DFT results

Task: estimate the r2SCAN result for a (111)-oriented surface of Ta$_8$CuAu$_3$ (P4/mmm).
Answer: γ$_{surf}$ 2.20 J/m^2

Q: What does r2SCAN give for Mo$_3$Ge$_2$Si$_4$ (Immm)?
A: The ΔH$_f$ is -0.33 eV/atom.

Task: estimate the an estimate of Ce³⁺'s light (r2SCAN+U ΔSCF and a learned potential's force constants, scaled to measurement) result for Li$_4$BaCa$_2$Si$_2$N$_6$ (C2/m).
Answer: est. Ce(III) 5d-to-4f transition energy in emission 1.94 eV

Q: What does r2SCAN+rVV10 give for Bi$_4$TeSe$_5$ (P$\bar{3}$m1)?
A: The modulus of rigidity is 16 GPa and the Young's modulus is 41 GPa.

Q: What does r2SCAN+rVV10 give for CsW4Ni20Cu4Te4 (P4/mmm)?
A: The density is 9.13 g/cm^3, the signed distance to the hull of all other phases (positive above) is 55 meV/atom, the cohesive energy is 4.91 eV/atom and the density of states at the Fermi level is 0.86 per eV per atom.

Q: What does r2SCAN+rVV10 give for Ca$_3$CO (Pnma)?
A: The density is 2.82 g/cm^3 and the cohesive energy is 4.60 eV/atom.

Task: estimate the r2SCAN+rVV10 result for the (001) surface of K2Sr8Te9 (P4/nmm) (remark: from the mean of two faces 1.8 eV apart).
Answer: EA (semi-local DFT) 1.73 eV and depth of the valence band maximum below the vacuum level in semilocal DFT 3.68 eV

Task: estimate the r2SCAN result for the (010) surface of CaB2O4 (P21).
Answer: γ$_{surf}$ 0.94 J/m^2